Calculated properties

compound; symmetry; case; functional; remark; E_ads per H atom (vs. ½ H2, negative = exothermic, ZPE excluded) [eV]
Mo; Im-3m; unsupported (100) film with a thickness of 1.1 nm, made, 7-atomic-layer slab, ordered H adsorption on the top side at a coverage of 10.1 × 10¹⁴ atoms/cm²; DFT-r2SCAN; "not checked against measurements; for the clean film: magnetic here, unlike the bulk, perhaps spuriously"; -0.72
RuAl; Pm-3m; unsupported (110) film with a thickness of 1.9 nm, made, 9-atomic-layer slab, ordered H adsorption on the top side at a coverage of 7.9 × 10¹⁴ atoms/cm²; RPBE on rescaled r2SCAN geometries; not checked against measurements; -0.58
Ir; Fm-3m; unsupported (110) film with a thickness of 1.09 nm, made, 8-atomic-layer slab, ordered H adsorption on the top side at a coverage of 9.5 × 10¹⁴ atoms/cm²; DFT-r2SCAN; "not checked against measurements; for the clean film: magnetic here, unlike the bulk, perhaps spuriously"; -0.64
TiSi2; Fddd; unsupported (001) film with a thickness of 1.07 nm, made, slab of 5 atomic planes plus an ordered array of 5.1 hydrogen adatoms per nm² on the upper face, indexed with a shortest and c longest; RPBE on rescaled r2SCAN geometries; not checked against measurements; -0.01
CuAl2; I4/mcm; unsupported (110) film with a thickness of 1.84 nm, made, 17 atomic planes, both surfaces truncated at the Al plane 1.35 Å above the next Al plane, ordered array of 4.9 H adatoms per nm² on the upper surface; RPBE on rescaled r2SCAN geometries; not checked against measurements; -0.21
NiSi; Pnma; unsupported (010) film with a thickness of 1.84 nm, made, 11-atomic-layer slab, ordered H adsorption on the top side at a coverage of 3.5 × 10¹⁴ atoms/cm²; DFT-r2SCAN; not checked against measurements; -0.53